DFT results

Crystal	Space group	Case	Theory	Result
Ni2CuIn4	R-3m	-	DFT-r2SCAN	formation energy -0.06 eV/atom
Ni3Co4Ga	P4/mmm	-	WC	magnetic moment 0.95 μB/atom
ZrMn2	#227	-	DFT-HSE06	magnetic moment 1.65 μB/atom
Ga2Al4Sb3As3	Cm	-	DFT-PBEsol	volume 26.0 Å³/atom
Pd4Ge	#2	-	DFT-PBEsol	density of states within about 0.2 eV of the Fermi level 0.516 states/eV per atom
Hf2TiGeO8	#65	-	DFT-PBEsol	volume 11.1 Å³/atom
Ru5Rh	#12	(001) in-plane biaxial strain of +1.2%	DFT-r2SCAN	volume 13.7 Å³/atom
GdAgSe2	#109	under 6 GPa pressure	HSE12	magnetic moment 1.75 μB/atom